{"formula": "ζ-vanadium(V) oxide", "sg": "C2/m, No. 12", "xc": "r2SCANh", "magnetization M [Bohr magnetons per atom]": 0.00}
{"formula": "Ac5RuS4", "sg": "C2/m", "xc": "r²SCAN", "magnetization M [Bohr magnetons per atom]": 0.00}
{"formula": "monoclinic HgP3Si21Zn3", "sg": "C2/m, No. 12", "xc": "r2SCAN+rVV10", "magnetization M [Bohr magnetons per atom]": 0.00}
{"formula": "orthorhombic AsGeTa", "sg": "Pnma, No. 62", "xc": "r²SCAN", "magnetization M [Bohr magnetons per atom]": 0.00}
{"formula": "orthorhombic As2BaK2Li2NiS2", "sg": "Pmma, No. 51", "xc": "r2SCANh", "magnetization M [Bohr magnetons per atom]": 0.00}
{"formula": "monoclinic CoGdNaO6W", "sg": "P21, No. 4", "xc": "HSE", "magnetization M [Bohr magnetons per atom]": 0.00}
{"formula": "Dy15Mg2I16Cl31", "sg": "P1", "xc": "optB86b-vdW", "remark": "4f moments left out", "magnetization M [Bohr magnetons per atom]": 0.00}
{"formula": "hexagonal InNb8P4Se8", "sg": "P-6m2, No. 187", "xc": "r2SCAN+rVV10", "magnetization M [Bohr magnetons per atom]": 0.00}
{"formula": "rhombohedral Au2CMo2O2", "sg": "R-3m, No. 166", "xc": "r²SCAN", "magnetization M [Bohr magnetons per atom]": 0.00}
{"formula": "orthorhombic Ge3MnTiWZr3", "sg": "Immm, No. 71", "xc": "r²SCAN", "magnetization M [Bohr magnetons per atom]": 0.02}
{"formula": "cubic NaPSr", "sg": "F-43m, No. 216", "xc": "r²SCAN", "magnetization M [Bohr magnetons per atom]": 0.00}
{"formula": "Ir2BeSi", "sg": "P4/mmm", "xc": "r²SCAN", "magnetization M [Bohr magnetons per atom]": 0.00}